Compound & Case & Method & Remark & Result \\
\hline
amorphous B₆₉H₂₅Si₆ (1.876 g/cm3) & - & r²SCAN with HSE06's shift & a learned potential made the glass; this method failed a lab check: refractive index & index of refraction at 633 nm 2.830 \\
Fe₆₈Nb₁₂Co₈B₁₂ glass (at.%) & - & DFT-r2SCAN & a learned potential made the glass & c_v (harmonic, 100 K) 0.222 kJ/(kg K); c_v (harmonic, 150 K) 0.307 kJ/(kg K); c_v (harmonic, 200 K) 0.355 kJ/(kg K); c_v (harmonic, 250 K) 0.384 kJ/(kg K); c_v (harmonic, 300 K) 0.402 kJ/(kg K); c_v (harmonic, 400 K) 0.422 kJ/(kg K) \\
amorphous Si82Mg18 oxynitride with 15% N & - & r²SCAN+rVV10 & a learned potential made the glass; the cells have voids & c_v (harmonic, 100 K) 0.250 kJ/(kg K); c_v (harmonic, 150 K) 0.408 kJ/(kg K); c_v (harmonic, 200 K) 0.543 kJ/(kg K); c_v (harmonic, 250 K) 0.655 kJ/(kg K); c_v (harmonic, 300 K) 0.749 kJ/(kg K); c_v (harmonic, 400 K) 0.890 kJ/(kg K) \\
amorphous Al2O3 & P on Al's site & DFT-HSE06 & this method missed its lab check; a learned potential made the glass & standard deviation over sites of the vertical charge transition level above the VBM, charge +1 to +2 0.52 eV; standard deviation over sites of the vertical charge transition level above the VBM, charge +1 to 0 0.38 eV; standard deviation over sites of the vertical charge transition level above the VBM, charge -1 to 0 0.30 eV \\
amorphous As43Sb18Se39 & - & r²SCAN+rVV10 & a learned potential made the glass; this method failed its lab check; its conductivities tend to be low & κ_AF(300 K) 0.157 W/m·K; 300 K thermal diffusivity 0.113 mm²/s \\
amorphous (ZnO)₀.₅₀₃(GeO₂)₀.₂₉₉(In₂O₃)₀.₁₀₂(Al₂O₃)₀.₀₉₆ & - & r²SCAN+rVV10 & a learned potential made the glass & ρ 5.12 g/cm3 \\
amorphous Cu66Ni19P15 & - & DFT-r2SCAN & a learned potential made the glass & c_v (harmonic, 500 K) 0.420 kJ/(kg K); c_v (harmonic, 600 K) 0.424 kJ/(kg K) \\
amorphous O₆₀La₂₀Al₂₀ & interstitial N atom & DFT-HSE06 & this method failed its lab check; a learned potential made the glass & std. dev. of the +1/0 charge transition level (above VBM, over sites) 0.46 eV; std. dev. of the 0/-1 charge transition level (above VBM, over sites) 0.35 eV; std. dev. of the -1/-2 charge transition level (above VBM, over sites) 0.37 eV; std. dev. of the -2/-3 charge transition level (above VBM, over sites) 0.26 eV; std. dev. of the +1/-1 charge transition level (above VBM, over sites) 0.24 eV; std. dev. of the -1/-3 charge transition level (above VBM, over sites) 0.21 eV \\